DFT results

| compound | space group | case | theory | remark | result |
|---|---|---|---|---|---|
| ZrRhPdCo | Pmmm | - | r2SCAN meta-GGA | - | bulk modulus 183 GPa |
| Sc₂InS | R3m | - | optB86b-vdW | doubtful: it includes the strain energy of another functional's geometry | energy of formation -1.3 eV per atom |
| AlS₂ | P1̄ | - | PET-OMat-S+D3(BJ) (machine-learned potential) | doubtful: it relaxed to a cell whose proportions differ from the given one's by over 8% | energy of formation -0.9 eV per atom |
| ordered Ba₀.₅Sr₀.₅Zr₀.₅Ti₀.₅O₃ | F4̄3m | +3% uniaxial strain along [001] | PET-OMAD-S (machine-learned potential) | - | volume 13 Å³ per atom |